First-principles data

- silicon impurity at the (112̄1)[11̄00] symmetric tilt boundary in hexagonal close-packed ruthenium, substitutional at a Ru site 1.9 Å from the GB plane, one solute per 0.84 nm²: DFT (r2SCAN) (remark: this method missed its lab check) segregation energy ΔE_seg from a bulk Ru substitutional site (negative if bound) -0.43 eV
- Co at the Ru(0001)/TiN(111) coincidence interface with N-terminated TiN, substituting on the most compressed Ru site, one solute atom per 1.01 nm², matched at 16:13 surface cells, rotated by 13.9°, TiN strained by 0.3% and 0.3%: DFT (r2SCAN) (remark: not checked against measurements; an idealized interface, with no sites tried inside the TiN) segregation energy ΔE_seg from a bulk Ru substitutional site (negative if bound) -0.51 eV